crystal; space group; system; functional; result; measured
Ti₃GeO₈; P2; -; LDA; "calculated largest energy gap near the Fermi level 2.024 eV; calculated occupied-unoccupied gap 2.024 eV"; -
tetragonal WO3; P4/ncc; Cd substituting for W, 1 in 8; LDA; "calculated largest energy gap near the Fermi level 1.564 eV; calculated occupied-unoccupied gap 0.000 eV"; undoped WO3 (phase not stated): band gap = 2.8 eV (indirect, approximate)
Ge3Si; R3m; -; DD-RSH-CAM; "calculated largest energy gap near the Fermi level 0.879 eV; calculated occupied-unoccupied gap 0.879 eV"; -
hexagonal GaInO₃; P6₃/mmc; -; revM06; "calculated largest energy gap near the Fermi level 5.282 eV; calculated occupied-unoccupied gap 5.282 eV"; GaInO3 (β-Ga2O3 type, C2/m): band gap = 3.3 eV (approximate)
orthorhombic SiS2; Ibam; Sb substituting for Si, 1 in 12; HSE06+D3(BJ); "calculated largest energy gap near the Fermi level 1.886 eV; calculated occupied-unoccupied gap 1.225 eV; total magnetic moment per cell 1 Bohr magnetons; maximum site-projected spin moment 0.214 Bohr magnetons"; -
VAg₃S₃Se; R3m; Mg substituting for Ag, sublattice concentration 1/12; HSE06; "calculated largest energy gap near the Fermi level 1.398 eV; calculated occupied-unoccupied gap 1.398 eV; total magnetic moment per cell 1 Bohr magnetons; maximum site-projected spin moment 1.003 Bohr magnetons"; -
SnC₂O₄; C2/c; Ge substituting for Sn, sublattice concentration 1/6; r2SCAN+rVV10; "calculated largest energy gap near the Fermi level 2.731 eV; calculated occupied-unoccupied gap 2.731 eV"; -
wolframite-type WMgO₄; P2/c; Sc substituting for W, sublattice concentration 1/4; HSE06; "calculated largest energy gap near the Fermi level 2.226 eV; calculated occupied-unoccupied gap 1.371 eV; total magnetic moment per cell 3 Bohr magnetons; maximum site-projected spin moment 0.719 Bohr magnetons"; undoped WMgO4 (wolframite, P2/c): band gap = 4.06 eV (direct, optical absorption)